{"formula": "Sb2Se", "sg": "P-3m1, No. 164", "xc": "r2SCAN+rVV10", "average QTAIM charge of Sb [e]": 0.34, "average QTAIM charge of Se [e]": -0.68}
{"formula": "VWMo", "sg": "I4mm, No. 107", "xc": "r2SCAN", "average QTAIM charge of V [e]": 0.74, "average QTAIM charge of W [e]": -0.47, "average QTAIM charge of Mo [e]": -0.27}
{"formula": "thortveitite-type cadmium pyrovanadate", "xc": "r2SCAN", "average QTAIM charge of Cd [e]": 1.43, "average QTAIM charge of V [e]": 2.29, "average QTAIM charge of O [e]": -1.06}
{"formula": "ordered ScTe0.5S0.5", "sg": "P63/mmc, No. 194", "xc": "r2SCAN", "average QTAIM charge of Sc [e]": 1.55, "average QTAIM charge of Te [e]": -1.34, "average QTAIM charge of S [e]": -1.77}
{"formula": "TiTa2Nb2", "sg": "C2/m, No. 12", "xc": "r2SCAN", "average QTAIM charge of Ti [e]": 0.93, "average QTAIM charge of Ta [e]": -0.25, "average QTAIM charge of Nb [e]": -0.22}
{"formula": "Y5Co5Ga", "sg": "Cmcm, No. 63", "xc": "r2SCAN", "average QTAIM charge of Y [e]": 1.47, "average QTAIM charge of Co [e]": -1.31, "average QTAIM charge of Ga [e]": -0.77}
{"formula": "Zr2C (dizirconium carbide)", "sg": "R-3m, No. 166", "xc": "r2SCAN", "average QTAIM charge of Zr [e]": 1.16, "average QTAIM charge of C [e]": -2.31}
{"formula": "V2FePtN", "sg": "P4/mmm, No. 123", "xc": "r2SCAN", "average QTAIM charge of V [e]": 1.32, "average QTAIM charge of Fe [e]": 0.73, "average QTAIM charge of Pt [e]": -1.64, "average QTAIM charge of N [e]": -1.72}
{"formula": "Ir4Ge5", "sg": "P21/m, No. 11", "xc": "r2SCAN", "average QTAIM charge of Ir [e]": -0.72, "average QTAIM charge of Ge [e]": 0.58}
{"formula": "Cs3GaS3", "sg": "C2/m, No. 12", "xc": "r2SCAN+rVV10", "average QTAIM charge of Cs [e]": 0.79, "average QTAIM charge of Ga [e]": 1.27, "average QTAIM charge of S [e]": -1.21}
{"formula": "Ni3RhGe2", "sg": "Pmc21, No. 26", "xc": "r2SCAN", "average QTAIM charge of Ni [e]": -0.03, "average QTAIM charge of Rh [e]": -0.31, "average QTAIM charge of Ge [e]": 0.20}
{"formula": "C23H14O3", "sg": "P-1, No. 2", "xc": "r2SCAN+rVV10", "average QTAIM charge of C [e]": 0.10, "average QTAIM charge of H [e]": 0.08, "average QTAIM charge of O [e]": -1.17}
{"formula": "RaCe2MnS5", "sg": "I4/mcm", "xc": "r2SCAN", "average QTAIM charge of Ra [e]": 1.55, "average QTAIM charge of Ce [e]": 1.87, "average QTAIM charge of Mn [e]": 1.17, "average QTAIM charge of S [e]": -1.29}
{"formula": "CrO(PO4)", "sg": "P-1, No. 2", "xc": "r2SCAN+U", "average QTAIM charge of Cr [e]": 2.22, "average QTAIM charge of P [e]": 3.90, "average QTAIM charge of O [e]": -1.22}
{"formula": "Sr2Pd6AsTe", "sg": "Pmmn", "xc": "r2SCAN", "average QTAIM charge of Sr [e]": 1.45, "average QTAIM charge of Pd [e]": -0.43, "average QTAIM charge of As [e]": -0.16, "average QTAIM charge of Te [e]": -0.18}
{"formula": "La14ScIn", "sg": "P4/mmm, No. 123", "xc": "r2SCAN", "average QTAIM charge of La [e]": 0.10, "average QTAIM charge of Sc [e]": 0.16, "average QTAIM charge of In [e]": -1.62}
{"formula": "FeNiB2", "sg": "Amm2, No. 38", "xc": "r2SCAN", "average QTAIM charge of Fe [e]": 0.56, "average QTAIM charge of Ni [e]": 0.20, "average QTAIM charge of B [e]": -0.38}
{"formula": "K3Te2S", "sg": "P-62m", "xc": "r2SCAN+rVV10", "average QTAIM charge of K [e]": 0.80, "average QTAIM charge of Te [e]": -0.79, "average QTAIM charge of S [e]": -0.82}
{"formula": "Rb2Sc3F11", "sg": "P21/m", "xc": "r2SCAN", "average QTAIM charge of Rb [e]": 0.92, "average QTAIM charge of Sc [e]": 2.26, "average QTAIM charge of F [e]": -0.79}
{"formula": "SrAu2Sn2", "sg": "I4/mmm, No. 139", "xc": "r2SCAN", "average QTAIM charge of Sr [e]": 1.47, "average QTAIM charge of Au [e]": -1.02, "average QTAIM charge of Sn [e]": 0.29}
{"formula": "Ru2GaSn", "sg": "P4/mmm, No. 123", "xc": "r2SCAN", "average QTAIM charge of Ru [e]": -0.64, "average QTAIM charge of Ga [e]": 0.55, "average QTAIM charge of Sn [e]": 0.72}
{"formula": "YRuCuSi2", "sg": "I-4m2, No. 119", "xc": "r2SCAN", "average QTAIM charge of Y [e]": 1.73, "average QTAIM charge of Ru [e]": -1.12, "average QTAIM charge of Cu [e]": -0.24, "average QTAIM charge of Si [e]": -0.18}
{"formula": "Li3VF6 (lithium hexafluorovanadate(III))", "sg": "Pna21, No. 33", "xc": "r2SCAN+U", "average QTAIM charge of Li [e]": 0.92, "average QTAIM charge of V [e]": 2.12, "average QTAIM charge of F [e]": -0.81}
{"formula": "AcMg3P3", "sg": "R-3, No. 148", "xc": "r2SCAN+rVV10", "average QTAIM charge of Ac [e]": 1.89, "average QTAIM charge of Mg [e]": 1.61, "average QTAIM charge of P [e]": -2.24}